compound; space group; functional; clamped-ion dielectric permittivity ε(∞); refr. index; birefringence magnitude; below-gap reflectance; electronic polarizability [Å³ per formula unit]
BaDy2NiO5; Immm; HSE; 4.13; 2.03; 0.035; 0.116; 15.0
HgCdSe2; P3m1; HSE; 7.92; 2.81; 0.054; 0.226; 19.1
BaCaAlF7; P2/c; HSE; 2.14; 1.46; 0.014; 0.035; 8.88
RbSm3F10; Fm-3m; HSE; 2.31; 1.52; 0.000; 0.043; 15.2